Compound & Space group & Case & Method & Remark & Shortest O-V distance [Å] & Distance of O from the nearest ideal C site (a vacated one) [Å] & Distance of O from the nearest vacated V site [Å] \\
\hline
VC & Fm-3m & O trapped at a vacancy of V, O next to 5 V, host C displaced off the lattice sites & r²SCAN & run without spin, though r2SCAN would give the crystal moments & 2.06 & 0.13 & 2.2 \\